Simulation summary

Formula  Case  Theory  Remark  Ground-state C partial charge from intrinsic atomic orbitals [e]
SiO2 on the polar faces of 4H-SiC  C atom (bonded to 4 Si at 1.86 to 1.93 Å; 2.1 Å from the defect's centre; 6.3 Å into the 4H-SiC from the interface at the Si face (0001) of 4H-SiC) at a Si vacancy (charge -2; 5.8 Å into the 4H-SiC from the interface at the Si face (0001) of 4H-SiC) in a stack  DFT-HSE06  one small model of the interface  -1.12